{"compound": "CCCC* → CCC* + C* on Si-terminated NiSi2(111)", "method": "harmonic transition-state theory on rev-vdW-DF2", "remark": "this method missed its lab check on barriers; a much lower path may exist", "log10 of the backward rate constant in site⁻¹ s⁻¹ at 300 °C and unit coverages": 4.3}
{"compound": "indium zinc oxide (amorphous, 1 In per 5 Zn)", "system": "Zn atom (bonded to 5 O at 2.02 to 2.28 Å), sample 2, generated by quenching, no defect introduced", "method": "r²SCAN", "remark": "such values missed their lab check; a learned potential made the glass", "⁶⁷Zn quadrupolar coupling constant C_Q [MHz]": 16.9, "quadrupole asymmetry parameter η": 0.68}
{"compound": "amorphous indium gallium zinc oxide with an atomic ratio of In:Ga:Zn = 3:1:2", "system": "In atom (neighbours O at 2.00, 2.08, 2.23, 2.24 and 2.25 Å; nearest metal Zn at 3.13 Å; 2.74 Å from the defect) at interstitial H (charge 0; as H on metal; nearest metals Zn at 1.7 Å, Zn at 1.9 Å, In at 2.7 Å, Ga at 3.1 Å and In at 3.3 Å)", "method": "LAK on r²SCAN geometries", "remark": "a learned potential made the glass; the structure isn't a minimum in HSE06; the isotropic part lacks core polarization; this form is never the stable one in HSE06", "¹¹⁵In hyperfine tensor average (Axx + Ayy + Azz)/3 [MHz]": -45.9, "smallest-magnitude principal value of the ¹¹⁵In hyperfine tensor [MHz]": -44.2, "middle eigenvalue of the In-115 hyperfine matrix (ordered by magnitude) [MHz]": -44.9, "largest-magnitude eigenvalue of the In-115 hyperfine matrix [MHz]": -48.5}
{"compound": "low-density a-InGaZnO4 model with ρ = 5.24 g·cm⁻³", "system": "Ga atom (neighbours O at 1.83, 1.84 and 1.85 Å; H at 1.52 Å; nearest metal Ga at 2.97 Å; 1.52 Å from the defect) at an O vacancy holding one H (charge -1; as H on metal; the missing O was bonded to 1 In, 2 Ga and 1 Zn; nearest metals Zn at 1.6 Å, In at 2.0 Å, Ga at 2.3 Å, In at 3.2 Å and Ga at 3.4 Å)", "method": "HSE06 ΔSCF on r²SCAN geometries", "remark": "not checked against measurements; a learned potential made the glass; it may ionize in a larger cell; metals trap two of the electrons, and in HSE06 such forms are almost never as stable as charge +1; without the cell's charged background, about 0.2 eV higher per unit of positive charge", "Ga 2p chemical shift in binding energy, referenced to the average of all Ga sites in the defect-free film [eV]": -0.49}
{"compound": "dissociative (e,2e) reaction of gas-phase FeOCl2 leading to neutral FeOCl and the Cl⁺ ion", "method": "B2GP-PLYP-D3(BJ)//ωB97X-D3(BJ)", "remark": "not checked against measurements; the double hybrid and the other functionals disagree; spin-contaminated; a ground state's spin is unsure", "0 K thermochemical threshold energy [eV]": 14.17}
{"compound": "interstitial Li in amorphous WN", "system": "starting positions at the largest voids, after relaxation, mean over sites", "method": "r²SCAN", "remark": "a learned potential made the glass", "QB(Li) at the TS of the lowest-Ea hop [e]": 0.85, "Bader volume of Li at the saddle point of the lowest-barrier hop [Å³]": 2.6, "magnetic moment on Li at the transition state for the lowest-energy-barrier hop [μB]": 0.0, "closest-atom distance from Li at the transition state of the lowest-barrier diffusion hop [Å]": 1.76}
{"compound": "bare C54-TiSi2(001)", "system": "surface Ti atom (bonded to 7 Si, and to F of the adsorbate; 0.1 Å above the adsorbate-free surface's top heavy atom) beside intact adsorbed MoF6, coverage 0.64 per nm²", "method": "PBEsol ΔSCF on r²SCAN+rVV10 geometries", "remark": "its lab check passed, but had no case like this; the thin slab distorts; the surface is metastable, as it has a lower form; partly dissociated, with a bond stretched by over 18%; at best metastable, as a reacted form is lower; a bond of the surface opens", "EB(Ti 2p3/2) − EB(substrate Ti 2p3/2) [eV]": 0.71}
{"compound": "Mo(cyclo[CCHCHCHCHCH]) adsorbed on Si-terminated tetragonal MoSi2(112) precovered with 9.7 Si per nm²", "system": "supercell area of 1.24 nm²", "method": "RPBE//rev-vdW-DF2", "remark": "the same calculation in rev-vdW-DF2 missed its lab check on clean surfaces; the surface itself rearranges; the layer rearranges into a lower form than its reference", "energy of formation from Mo(s), CH4(g) and H2(g) [eV]": 7.04}
{"compound": "Hf(NH3)Cl4(ads) → Hf(NH2)Cl4(ads) + H(ads) on HfN(100) with mixed Hf/N termination", "method": "harmonic transition-state theory on optB88-vdW//rev-vdW-DF2", "remark": "the same calculation in rev-vdW-DF2 missed its lab check on barriers; the program warned about an electronic state; a much lower path may exist", "log10(kf/s⁻¹) at 200 °C": -4.7, "log10(kf/s⁻¹) at 300 °C": -1.8, "log10(kf/s⁻¹) at 400 °C": 0.3, "log10 of the backward rate constant in site⁻¹ s⁻¹ at 300 °C and unit coverages": -8.7}
{"compound": "an isolated pair of neutral Si and K atoms", "system": "lowest electronic state found, relative to the separate atoms", "method": "scalar-relativistic LDA", "remark": "not checked against measurements", "potential energy of interaction with the atoms 1.6 Å apart [eV]": 6.900, "potential energy of interaction with the atoms 1.8 Å apart [eV]": 3.159, "potential energy of interaction with the atoms 2 Å apart [eV]": 1.270, "potential energy of interaction with the atoms 2.2 Å apart [eV]": -0.103, "potential energy of interaction with the atoms 2.4 Å apart [eV]": -1.049, "potential energy of interaction with the atoms 2.6 Å apart [eV]": -1.546}
{"compound": "zinc-blende InP", "system": "Cu_In, minimum-energy configuration at every charge state", "method": "HSE", "diagonal component of the isotropic elastic dipole tensor, P11 = P22 = P33 (charge state -2, EF at VBM, positive for lattice expansion) [eV]": -6.8}
{"compound": "β-Si3N4 (0001) with surface densities of 6.0 nm⁻² for NH2 and 6.0 nm⁻² for NH", "system": "Cl atom (bonded to Si; Cl-Si 2.04 Å; one of 4 alike) of intact adsorbed Si2Cl6, adsorbed at an areal density of 0.67/nm²", "method": "HSE06 ΔSCF on r²SCAN+rVV10 geometries", "remark": "its lab check passed, but had no case like this", "Cl 2p3/2 core-electron binding energy (CEBE) from the adsorbate-free substrate's vacuum level on a scale anchored to one measured line [eV]": 203.91}